DFT results

formula & symmetry & method & remark & result \\
\hline
ScAlO3 & R3c & WC & - & calculated energy gap 4.71 eV \\
NaLaO2 & R-3m & SevenNet-0+D3(BJ) (machine-learned potential) & without LO-TO splitting & highest Γ-point phonon frequency 416 cm⁻¹ \\
MgCdTe2 & P3m1 & LDA & - & frequency of the lowest Γ-point optical mode (negative values denote imaginary frequencies) 32.14 cm⁻¹ \\
VCo2Ge & Fm-3m & LDA & - & net magnetization 0.57 μB per atom \\
Ga7AlSb2As6 & R3 & PET-OMAD-S (machine-learned potential) & - & average volume per atom 22.1 Å3/atom \\
Li7NbO6 & No. 146 & PET-OMat-S (machine-learned potential) & - & average volume per atom 9.5 Å3/atom \\
Na2KScF6 & No. 225 & PBEsol & - & average volume per atom 17.4 Å3/atom \\
Li3Te4TaO12 & P1 & PBE & - & a 5.674 angstrom; b lattice parameter 6.574 angstrom; length of lattice vector c 8.000 angstrom; density ρ 5.119 g cm⁻³; average nearest-neighbour interatomic distance 1.913 angstrom; min. Li–1NN distance 1.894 angstrom \\